DFT results

According to PET-OMAD-S (machine-learned potential), HfW3C4 in P-43m has a Voigt–Reuss–Hill shear modulus of 33.70 GPa, a Young's modulus (Voigt–Reuss–Hill average) of 96.69 GPa, an elastic stiffness constant C11 of 301.3 GPa, an elastic stiffness constant C12 of 218.1 GPa, an elastic stiffness constant C44 of 29.26 GPa and a Poisson's ratio (Voigt–Reuss–Hill average) of 0.434.

At the MACE-MPA-0 (machine-learned potential) level, NaAlGe in F-43m shows a Voigt–Reuss–Hill shear modulus of 18.47 GPa, a Young's modulus (Voigt–Reuss–Hill average) of 48.28 GPa, an elastic stiffness constant C11 of 80.44 GPa, an elastic stiffness constant C12 of 22.24 GPa, an elastic stiffness constant C44 of 13.51 GPa and a Poisson's ratio (Voigt–Reuss–Hill average) of 0.307.